Computed values

With scalar-relativistic PBE0, we obtain for an isolated system of one neutral argon atom and one neutral osmium atom (lowest-energy state found, zero impact parameter, as a function of c.m. collision energy) (remark: not checked against measurements; lacks spin-orbit coupling, which matters here) a distance of closest approach r0 at E = 1 eV of 2.280 Å, a distance of closest approach r0 at E = 3 eV of 1.934 Å, a distance of closest approach r0 at E = 10 eV of 1.622 Å, a distance of closest approach r0 at E = 30 eV of 1.354 Å and a distance of closest approach r0 at E = 100 eV of 1.074 Å.
Calculations on gaseous Ir(chd)⁻ (triplet, anion of: (1,3-cyclohexadiene)iridium) with ωB97X-D3(BJ) yield a q_Hirshfeld(Ir) of -0.40 e, a Hirshfeld charge on the 1,3-cyclohexadiene ligand of -0.60 e, a Hirshfeld atomic spin population of iridium of 1.71 and a Hirshfeld spin population on the 1,3-cyclohexadiene ligand of 0.29.